Calculated properties

With r²SCAN+rVV10, we obtain for the reaction [C6H6N]* + Ru(tmm)(CO)3 → [C6H6N]Ru(tmm)(CO)2* + CO (Ru(tmm)(CO)3 = tricarbonyl(trimethylenemethane)ruthenium) at a full inhibitor layer of aniline (bound by aniline → C6H6N* + H*; 1.4 per nm²), less one molecule per cell, on dried non-crystalline SiO2 featuring exposed, strained Si sites and free OH groups at an areal density of 1.4 nm⁻² (in-plane cell area 1.45 nm²) (remark: an unconfirmed saddle; one patch of a glass that a learned potential made; the slab has a lower form) a Bader charge of the reacting N atom at the transition state of -1.60 e, a Bader charge of the reacting Ru atom at the transition state of 0.81 e and a Bader charge of the reacting C atom at the transition state of 1.14 e.
With harmonic transition-state theory on optB88-vdW//rev-vdW-DF2, we obtain for the surface reaction CH3CNCH3* → CH3NCCH2* + H* on the Si-terminated MnP-type RhSi(011) surface (axes b < a < c) (remark: the same calculation in rev-vdW-DF2 missed its lab check on barriers) a log10 k_fwd (s⁻¹) at 200 °C of 0.7, a log10 k_fwd (s⁻¹) at 300 °C of 2.8, a log10 k_fwd (s⁻¹) at 400 °C of 4.2 and a log10 k_b (s⁻¹ per site, unit coverages) at 300 °C of 6.3.
With r²SCAN on HSE06 geometries, we obtain for V_{As}-V_{Ga} in cubic gallium arsenide (charge +1, spin 1/2, about Cs symmetry, nucleus: As with 4 Ga at 2.45 to 2.47 Å, 4.06 Å from the atom with the most spin) (remark: sensitive to the k-mesh; the isotropic part lacks core polarization; in a test radical the isotropic part was over 25% off the all-electron value) a ⁷⁵As isotropic hyperfine coupling constant a_iso of 19.6 MHz and a b(⁷⁵As) (anisotropic hf term, A∥ = a + 2b) of 17.0 MHz.
With HSE06 on r²SCAN geometries, we obtain for a Zn atom (bonded to 4 O; 3.10 Å from the defect) at interstitial H (charge -1; as a hydroxyl; nearest metals Zn at 2.4 Å, In at 2.5 Å, In at 2.6 Å, In at 2.9 Å and In at 3.1 Å) in amorphous In-Ga-Zn oxide (In:Ga:Zn = 5:1:3) (remark: such values missed their lab check; a learned potential made the glass; it may ionize in a larger cell; metals trap two of the electrons, and in HSE06 such forms are almost never as stable as charge +1; includes a lasting rearrangement of the glass) a ⁶⁷Zn NMR quadrupolar coupling parameter C_Q of -22.3 MHz.
With r²SCAN+rVV10, we obtain for AlN(10-10), with one F on each top Al and one H on each top N, after adsorbing 4.3 HF per nm² (0.93 nm² cell) (remark: a rebuilt layer, which a real surface needn't reach; from a provisional projection) a bond-averaged ICOHP before surface treatment for the retained back bonds to nitrogen of a raised surface aluminum atom binding 2 added F of -5.49 eV and an avg. intact Al-N back-bond ICOHP (after modification, lifted surface Al bonded to 2 added F) of -4.21 eV.
Calculations on an O_{N} center in h-boron nitride (at the measured lattice, charge +1, atom: B with 2 N at 1.41 Å and 1 O at 1.49 Å, 1.5 Å from the defect) with r²SCAN ΔSCF (remark: such values missed their lab check, which had only other elements) yield a B 1s core-level shift relative to the perfect crystal of 2.54 eV, an initial-state contribution to the B 1s core-level shift relative to the perfect crystal of 2.50 eV and a final-state relaxation contribution to the B 1s BE shift from the perfect-lattice value of 0.04 eV.
With rev-vdW-DF2 on r²SCAN+rVV10 geometries, we obtain for one Na adatom on free-standing monolayer h-BN with a four-atom hole (one N and its three neighbours) whose 6 rim atoms each carry one H (remark: not checked against measurements) an E_b for penetration through the sheet, from the landing site of 1.24 eV.
With HSE06 ΔSCF, we obtain for an Al atom (bonded to 3 N at 1.88 to 1.91 Å; 1.9 Å from the defect's centre; 6.0 Å into the Al0.25Ga0.75N from the interface at the Ga face (0001) of Al0.25Ga0.75N) at an N vacancy (charge 0; spin moment 1 μB; 6.1 Å into the Al0.25Ga0.75N from the interface at the N face (000-1) of Al0.25Ga0.75N) in a stack of Al0.25Ga0.75N(0001) with an overlayer of Al2O3 (remark: atoms' shifts narrowly missed their lab check; one small model of the interface; the glass has partly ordered; the mean of any spin-split line; includes a move of the unpaired electrons, which photoemission may not show; the frozen core made Al's shifts 12% off in test molecules) an Al 2p core-level shift relative to the mean binding energy inside defect-free Al0.25Ga0.75N of 0.15 eV.
With r²SCAN+rVV10, we obtain for Gd-doped monoclinic Hf0.5Zr0.5O2 (P21/c) with Gd on 6.25% of cation sites and charge-compensating vacancies on 1.56% of O sites (Hf15Zr15Gd2O63 SQS supercell, one configuration, matched to the polar phase's (001) plane at +2% biaxial strain, own lowest-energy orientation) an effective coordination number of Gd of 6.8, a mean bond distance of Gd to its bonded neighbours of 2.295 angstrom, an effective coordination number of Hf of 6.5, a mean bond distance of Hf to its bonded neighbours of 2.122 angstrom, an effective coordination number of Zr of 6.6 and a mean bond distance of Zr to its bonded neighbours of 2.137 angstrom.
Calculations on the asymmetric 35.4° grain boundary (1 -4 1)/(-11 -4 5) (Σ27) in fluorite CoSi2 with r²SCAN (remark: may depend on the cell's size) yield an excess volume per area, ΔV/A of 0.17 angstrom, a smallest distance between two Si atoms of 2.31 angstrom, a minimum Si-Co internuclear distance of 2.18 angstrom and a smallest distance between two Co atoms of 2.51 angstrom.
Calculations on H atom transfer from adsorbed AlHF to the Al-terminated Al3Ta(110) surface, leaving AlF* with harmonic transition-state theory on optB88-vdW//rev-vdW-DF2 (remark: the same calculation in rev-vdW-DF2 missed its lab check on barriers; the saddle has no imaginary mode on a rigid slab) yield a log10 k_fwd (s⁻¹) at 200 °C of 6.1, a log10 k_fwd (s⁻¹) at 300 °C of 7.6, a log10 k_fwd (s⁻¹) at 400 °C of 8.6 and a log10 k_b (s⁻¹ per site, unit coverages) at 300 °C of 13.1.
With r²SCAN-D4//ωB97X-D3(BJ), we obtain for the gas-phase dissociation SbH2Ph → SbHPh + H (remark: not checked against measurements) a bond dissociation energy at 0 K of 2.62 eV.